Computed values

PET-MAD-S 1.6 (machine-learned potential) predicts that tetragonal SiGe2C [P-4m2, no. 115] (under uniaxial strain of +1% in the [100] direction) has a mean atomic volume of 16.4 Å3/atom. HSEsol gives trigonal Rb2PtC2 [P-3m1, no. 164] (cell parameters taken from K2PtC2) a calculated band gap of 1.87 eV. DFT-r2SCAN gives trigonal HfZrTiN3 [P3m1, no. 156] ((0001)-plane biaxial strain: +0.8%) a mean atomic volume of 11.2 Å3/atom. DFT-PBEsol predicts that tetragonal Cu2MnSnTe4 [I-42m, no. 121] has a volumetric mass density of 5.998 g/cc, a mean NN distance of 2.592 angstrom, an a of 6.079 angstrom, a c-axis lattice parameter of 12.15 angstrom and a ⟨d⟩ from the Te site to its 4 NNs of 2.637 angstrom. In experiments on it, a = 6.049, c = 12.098 Å (tetragonal).